DFT results

## CH₂CC(O)CHCCC(ads) → CHCC(O)CHCCC(ads) + H(ads) on the Ir(211) surface
rev-vdW-DF2 results
remark: this method missed its lab check
activation energy from the adsorbed reactant: 0.87 eV

## surface reaction CCHCHCHC_ads → CHCHCHC_ads + C_ads at the Si-terminated (110) surface of Mo₃Si
RPBE//rev-vdW-DF2 results
remark: the barrier may be too low, as DFT didn't follow the whole path
activation energy from the adsorbed reactant: 1.49 eV

## reaction MoCp(CO)2(NO)* → Mo(cyclo[CCHCHCHCH])(CO)2(NO)* + H* on Mo(111)
RPBE//rev-vdW-DF2 results
remark: the barrier may be too low, as DFT didn't follow the whole path; it probably has a faster way to split
activation energy from the adsorbed reactant: 0.99 eV
E_TS relative to the gas-phase reactant: -1.67 eV

## elementary step MoOCl* → MoO* + Cl* on Si-terminated MoSi₂(101̄1) (hexagonal phase)
optB88-vdW//rev-vdW-DF2 results
remark: the same calculation in rev-vdW-DF2 missed its lab check
activation energy from the adsorbed reactant: 0.95 eV

## SiH₃SiH₂SiH₂(a) → SiH₃SiH₂(a) + SiH₂(a), CoSi(100), Co/Si termination
r2SCAN+rVV10//rev-vdW-DF2 results
remark: the same calculation in rev-vdW-DF2 missed its lab check; an adsorbate has partly split; only an estimate, as no saddle converged; the slab's lower magnetic state isn't used
activation energy from the adsorbed reactant: 0.67 eV

## c-[CCHCHCHCH]* → CHCHCHCHC* on Rh(111)
rev-vdW-DF2 results
remark: this method missed its lab check
activation energy from the adsorbed reactant: 0.85 eV

## reaction cyclo[CH(SiH)CHCHCHCH]* → (Cp)* + SiH* on Si-terminated ZrSi2(021) (axes c < a < b)
r2SCAN+rVV10//rev-vdW-DF2 results
remark: the same calculation in rev-vdW-DF2 missed its lab check
activation energy from the adsorbed reactant: 0.40 eV

## Co(PF₃)₂(a) → Co(PF₃)(a) + PF₃(a), CoAl(110), Al/Co termination
optB88-vdW//rev-vdW-DF2 results
remark: the same calculation in rev-vdW-DF2 missed its lab check; an earlier saddle may be higher; the saddle is mainly another motion than the bond's breaking
activation energy from the adsorbed reactant: 0.28 eV